Compound & Space group & Case & Theory & Remark & Result \\
\hline
gas-phase dissociative ionization e⁻ + SiEtF3 → SiF3⁺ + C2H5 + 2 e⁻ & - & - & PBE0-D3(BJ)//ωB97X-D3(BJ) & not checked against measurements & thermodynamic threshold (T = 0 K) 13.24 eV \\
interstitial oxygen in amorphous gallium zinc oxide (Ga:Zn = 1:5) & - & mean over sites & r²SCAN & a learned potential made the glass; not checked against measurements, and a related check on crystals missed & transition level ε(0/-2) measured from the VBM 0.40 eV \\
EtCp-covered Rh(111) surface (2.5 ligands/nm²) with one H adatom added & - & 1.57 nm² cell & r2SCAN+rVV10//rev-vdW-DF2 & the same calculation in rev-vdW-DF2 missed its lab check on clean surfaces; the slab's lower magnetic state isn't used; the clean surface's cell may differ in width & E$_{ads}$ − E$_{ads}$(clean surface), positive if weaker 0.11 eV \\
amorphous SiO$_2$ with 4.1 OH per 100 Å² of surface & - & reaction [C2H3O2]* + HfCpCl3 → Cl* + [C2H3O2]Hf(C5H5)Cl2 (HfCpCl3 = trichloro(cyclopentadienyl)hafnium) at a full inhibitor layer of acetic acid (bound by AcOH + OH* → C2H3O2* + H2O; 3.4 per nm²), 1.45 nm² cell & optB88-vdW//r2SCAN+rVV10 & not checked against measurements; one patch of a glass that a learned potential made; the slab has a lower form & reaction energy before product desorption, relative to the separated reactants -0.93 eV; ΔE$_r$ for non-interacting reactants going to non-interacting products 0.36 eV \\
the gas-phase reaction Al(CH3)3 + cyclo[NHSiH2NHSiH2] → Al(NHSiH2NHSiH2CH3)(CH3)2 & - & second reactant: a molecular model of a silazane ring of two Si; surface modeled: silicon nitride & transition-state theory with Eckart tunneling on PW6B95-D3(BJ)//ωB97X-D3(BJ) & not checked against measurements; a structure keeps a stray imaginary mode; overstated, as the saddle lies below the reactants & log10 of the high-pressure-limit rate constant (cm³ molecule⁻¹ s⁻¹) at 100 °C -11.5; log10 of the high-pressure-limit rate constant (cm³ molecule⁻¹ s⁻¹) at 200 °C -12.3; log10 of the high-pressure-limit rate constant (cm³ molecule⁻¹ s⁻¹) at 300 °C -12.8; log10 of the high-pressure-limit rate constant (cm³ molecule⁻¹ s⁻¹) at 400 °C -13.1 \\
gas-phase ion-pair formation e⁻ + SiMe3(NHMe) → SiMe3⁻ + NHMe⁺ (rearranged) + e⁻ & - & - & PBE0-D3(BJ)//ωB97X-D3(BJ) & not checked against measurements & thermodynamic threshold (T = 0 K) 9.50 eV \\
cyclo[CH2CH2CH2CHCH2CH2CHCH] adsorbed on Ru(0001) & - & - & RPBE//rev-vdW-DF2 & the same calculation in rev-vdW-DF2 missed its lab check & formation energy referenced to gas-phase CH$_4$ and H$_2$ 8.88 eV \\
amorphous In-Ga-Zn-O (In:Ga:Zn = 4:2:3) & - & In atom (bonded to 5 O; 3.05 Å from the defect) at an O vacancy holding two H (charge +2; as one H on metal and a hydroxyl; the missing O was bonded to 3 In; nearest metals In at 2.1 Å, In at 2.5 Å, Zn at 2.8 Å, In at 2.9 Å and Zn at 3.4 Å) & r²SCAN & such values missed their lab check, which had only other elements; a learned potential made the glass & quadrupole coupling constant C_Q of ¹¹⁵In 315 MHz; η$_Q$ 0.41 \\
gas-phase reaction AgCp + H2O → Ag(OH) + CpH & - & - & ωB97M-V//PBE0-D3(BJ) & not checked against measurements; the saddle lies below the separated products; the barrier from the reactants' complex may be much higher & ΔH‡ (298 K), one step, relative to separated reactants 11.5 kJ/mol; ΔG‡ (298 K, 1 bar), one step, relative to separated reactants 58 kJ/mol; ΔG‡ (500 K, 1 bar), one step, relative to separated reactants 89 kJ/mol; ΔG‡ (700 K, 1 bar), one step, relative to separated reactants 120 kJ/mol \\
a-SiO$_2$ (1 OH per 6 Si, Si$_{36}$O$_{75}$H$_6$ supercell) & - & reaction Si-O + HCl → Si-Cl + H-O of one molecule with one Si-O bond, at one 1.61 Å bond picked for a low transition state, with the attacked Si bonded to 4 O, and the leaving O to 2 Si at an angle of 140° to the bond & r2SCAN+rVV10 & barely checked against measurements; the glass is a bond-switching model; probably about 0.2 eV too low, to judge by coupled cluster on molecules; the highest of 2 saddles; a higher saddle may lie on the way & reaction barrier measured from the free molecule and the empty glass 0.68 eV; E$_{TS}$ − E(lowest state of the molecule beside the bond) 1.16 eV \\
(111) face of bare gold & - & ordered monolayer of the thiol C12H10S (R-SH → RS* + ½ H2, R = biphenyl-4-yl), 4.58 molecules per nm², 2 per cell & r2SCAN+rVV10 on rev-vdW-DF2 geometries & not checked against measurements; without the metal adatoms that real thiolates bind; without the herringbone reconstruction & SAM formation energy per molecule vs the unfunctionalized surface and gas-phase precursor (negative if exothermic) -1.18 eV \\
(110)-oriented TiO$_2$/ZrO$_2$ superlattice in the rutile structure & - & 3 and 1 cation planes in turn, stress-free, space group P1, the ideal rutile cell's axes a ≤ b & LDA & not checked against measurements; the rutile cell can't hold a distortion that may lower it; functionals give different space groups & a 4.623 Å; cell parameter along the b axis 4.624 Å; unit-cell edge length c 3.017 Å; cell volume divided by the number of formula units 32.24 Å³; max. cell-angle deviation from 90° 0.8 deg \\
alpha-Ga2O3 & R-3c & interstitial F, with the pure elements as reservoirs & r2SCAN with HSE06 band edges & a lower state may be missing; not checked against measurements & defect formation energy at mid-gap 1.44 eV; stable charge state q at midgap E$_F$ 1 e \\
MoP & No. 187 & vacancy-mediated migration of Co, on Mo's site, paired with a vacancy of Mo & RPBE on r2SCAN geometries & not checked against measurements & solute–vacancy binding energy (positive = attractive) 0.11 eV \\
bare monoclinic ZrO2(-111) & - & Si atom (in F3Si; bonded to 3 F, and to O of the surface) of reacted SiF4 (split into F3Si (on O and Zr) and F (on Zr)), coverage 0.75 per nm² & r2SCAN+rVV10 & other products may be lower & length of the shortest silicon–fluorine bond 1.56 Å; longest Si-F bond distance 1.61 Å; d(Si–O_surf) 1.59 Å; vertical position with respect to the top non-H surface atom prior to adsorption 1.4 Å \\
HCl on bare NiSi(010), Miller indices referred to the Pnma cell with b as the short axis & - & coverage 0.89 per nm², reacted: split into Cl (on Si) and H (on Si), 1 Cl-H bond opened & vdW-DF2 & not checked against measurements; the thin slab distorts; the surface is metastable, as it has a lower form; other products may be lower & reaction energy for chemisorption from the gas, with reaction at the surface (negative = exothermic) -1.76 eV \\
Al7BN8 & Cm & O on N's site, an ordered alloy, on the 2a site with 1 B + 3 Al neighbours at a mean 1.83 Å & HSE06 & this charge state isn't settled & shortest O–Al bond length, q = +1 1.82 Å; displacement of O from the lattice site in charge state +1 0.49 Å; shortest O–Al bond length, q = -1 1.81 Å; displacement of O from the lattice site in charge state -1 0.51 Å \\
W_i in amorphous W$_2$N & - & relaxed from the largest voids, mean over sites & RPBE on r2SCAN geometries & not checked against measurements; a learned potential made the glass; the glass settled further at some sites & dissolution energy relative to bulk W 0.61 eV \\
H-covered Ge(001)-2×1, with one B atom as the first atom's partner in its dimer & - & reaction H* + H* → H2(g) (recombinative desorption) at neighbouring atoms of two dimers in one row (Ge-H and Ge-H), no H on B, 2.56 nm² cell & rev-vdW-DF2//r2SCAN+rVV10 & not checked against measurements & ΔE to the non-interacting products (reaction energy) 1.04 eV; ΔE$_{rxn}$ (adsorbed products, before desorption) 0.98 eV; E$_{des}$ of the gaseous product 0.05 eV \\
amorphous Si$_3$N$_4$ surface with 4.3 NH$_2$ nm⁻² and 4.3 NH nm⁻² & - & Mo(CO)6 adsorbed on a full inhibitor layer of acetylacetone (enol) (bound by Hacac + NH2* → C5H7O2* + NH3; 3.4 per nm²), 1.16 nm² cell, gas at 10 Pa & transition-state theory on optB88-vdW//r2SCAN+rVV10 & not checked against measurements; one patch of a glass that a learned potential made; the slab has a lower form; with estimated vibrations & log₁₀ of the equilibrium fractional surface coverage of the undissociated molecule at 250 °C, reactions excluded -7.4 \\
gas-phase dissociation SnCl3(NEt2)⁺ → SnCl2(NEt2)⁺ (as loosely held pieces) + Cl & - & - & ωB97M-V//ωB97X-D3(BJ) & not checked against measurements; the ion is at best metastable & ΔE of dissociation at 0 K 1.21 eV \\
gas-phase reaction Si(CH3)2(N(CH3)2)2 + cyclo[OSiH2OSiH2] → Si(CH3)2(N(CH3)2)(OSiH2OSiH2N(CH3)2) & - & second reactant: a molecular model of a siloxane ring of two Si; surface modeled: silica & ωB97X-D3(BJ) & - & ΔS$_r$(T = 298 K, P = 1 bar) -156.6 J/(mol K); ZPE contribution to the enthalpy of reaction 6.8 kJ/mol \\
gaseous Al(OiPr) & - & name: isopropoxoaluminium & ωB97M-V without VV10//ωB97X-D3(BJ) & - & dipole moment 0.98 D \\
gaseous AsH(OMe) & - & name: hydrido(methoxo)arsenic & binary-encounter-Bethe (BEB) theory on Hartree-Fock orbitals with an ωB97M-V threshold & not checked against measurements & total ionisation cross section σ$_{ion}$ for 70 eV electrons 8.37 Å²; total ionisation cross section σ$_{ion}$ for 100 eV electrons 8.10 Å²; total ionisation cross section σ$_{ion}$ for 200 eV electrons 6.38 Å²; total ionisation cross section σ$_{ion}$ for 500 eV electrons 3.73 Å²; total ionisation cross section σ$_{ion}$ for 1000 eV electrons 2.25 Å² \\
Cu(H$_2$O)$_4$+ + C$_7$H$_5$O$_2$- = Cu(C$_7$H$_5$O$_2$)(H$_2$O)$_2$ + 2 H$_2$O (in aqueous solution) & - & ligand, in any protonation state: benzoate & ωB97M-V/C-PCM//B3LYP-D4 with no outer waters & the same calculation in ωB97M-V/SMD missed its lab check & log K for binding at 25 °C 8.6 \\
initially unpassivated NiAl(110) with sulfur adsorbed to an areal density of 4.3 atoms/nm² & - & reaction S(g) → S(surface), 0.92 nm² cell & r2SCAN+rVV10 & this method missed its lab check & integral reaction energy at this coverage, averaged from zero coverage -5.04 eV \\
amorphous In-Ga-Zn-O (In:Ga:Zn = 2:1:1) & - & In atom (bonded to 5 O; 3.49 Å from the defect) at an O vacancy holding one H (charge -1; as H on metal; the missing O was bonded to 2 Ga and 1 Zn; nearest metals Ga at 1.7 Å, Ga at 1.9 Å, Zn at 2.4 Å, Ga at 2.6 Å and Ga at 3.7 Å) & HSE06 on r2SCAN geometries & such values missed their lab check, which had only other elements; a learned potential made the glass; the structure isn't a minimum in HSE06; metals trap two of the electrons, and in HSE06 such forms are almost never as stable as charge +1 & quadrupole coupling constant C_Q of ¹¹⁵In -354 MHz \\
4H-SiC & - & As$_\text{Si}$, 4H polytype, quasi-cubic (k) Si site, charge +1, no free-carrier scattering, averaged over directions & PBEsol (partly with r2SCAN force constants) + T-matrix and Boltzmann transport & the same calculation in r2SCAN missed its lab check on dopants that give free carriers; the defect's scattering is probably a little low & defect concentration n$_d$ that lowers κ$_L$ by 10% at room temperature 6.2e+18 cm⁻³; defect concentration n$_d$ that lowers κ$_L$ by 50% at room temperature 1.1e+20 cm⁻³ \\
tetragonal (P42/nmc) ZrO2 with La on 6.25% of the cation sites, Si on 3.12% of the cation sites and compensating vacancies on 1.56% of the O sites & - & stress-free, one quasi-random Zr29La2SiO63 cell & r2SCAN+rVV10 & - & crystal volume per cation-sublattice site 34.04 Å³ \\
the reaction Ti(CH3CH(CH2)CH3)Cl3* → Ti(CH3C(CH2)CH3)Cl3* + H* on Al-terminated Al3Ti(110) & - & - & rev-vdW-DF2 & further bonds break past the saddle & transition-state C–H bond length for the bond being broken 1.51 Å; magnitude of the TS imaginary frequency with the slab atoms held fixed 510 1/cm; Q$_{ads}$^TS (Bader, net) -1.49 e; ZPE correction to E$_a$,fwd -0.13 eV \\
gas-phase dissociation GeH2(OMe) → GeH(OMe) + H & - & - & PBE0-D3(BJ)//ωB97X-D3(BJ) & not checked against measurements & dissociation energy at 0 K 1.77 eV \\
surface reaction between IrCl₃* and Si(CH₃)₃* giving IrCl₂* and SiCl(CH₃)₃* on iridium (111) & - & - & RPBE//rev-vdW-DF2 & - & E$_a$ relative to separately adsorbed reactants 1.64 eV \\